DFT results

K$_{2}$NiCr$_{9}$S$_{16}$ [P$\bar{1}$]
functional: r2SCAN
ρ: 3.59 g/cm3
energy relative to competing phases: 14 meV atom⁻¹
atomization energy per atom: 4.11 eV atom⁻¹

Au$_{4}$P$_{2}$S$_{6}$ [C2]
functional: HSE06
theoretical energy band gap: 1.69 eV

LuBiCl$_{6}$ [P2$_{1}$/m]
functional: r²SCAN+rVV10
net spin moment: 0.00 μB per atom

monoclinic TiO
functional: PBEsol+DMFT at 600 K, paramagnetic
DMFT mass enhancement 1/Z: 1.3
Sommerfeld parameter γ per f.u. in dynamical mean-field theory (DMFT): 1.6 mJ/(mol K²)
largest DMFT instantaneous local moment m$_{inst}$ along the spin quantisation axis: 1.48 μB
largest screened local moment along one axis from paramagnetic DMFT: 0.2 μB
charge gap of the paramagnetic DMFT solution: 0.0 eV

chalcopyrite AgGaSe$_{2}$
functional: HSE06
theoretical smallest valence-to-conduction band separation at the same k-point: 1.44 eV
observed: band gap 1.8 eV (chalcopyrite, 298 K)

CsCuCoF7 [Pc]
functional: r²SCAN+U
max. atomic moment: 3.08 μB
spontaneous magnetization: 0.00 T

TlCuO$_{2}$ [Cmcm]
functional: r2SCAN
net spin moment: 0.00 μB per atom

Pb$_{2}$LuSbO$_{6}$ [R3]
functional: HSE06
theoretical smallest valence-to-conduction band separation at the same k-point: 4.13 eV

Cr$_{3}$O$_{5}$ [C2/c]
functional: PBE
ΔH$_{f}$: -1.94 eV atom⁻¹

KTcTlH$_{9}$ [P3m1]
functional: r2SCAN
net spin moment: 0.00 μB per atom

KHoS$_{2}$ [R$\bar{3}$m]
functional: HSE06
remark: 4f levels left out
theoretical energy band gap: 3.15 eV

NbCo$_{2}$Zn [Fm$\bar{3}$m]
functional: r2SCAN
ΔH$_{f}$: -0.18 eV atom⁻¹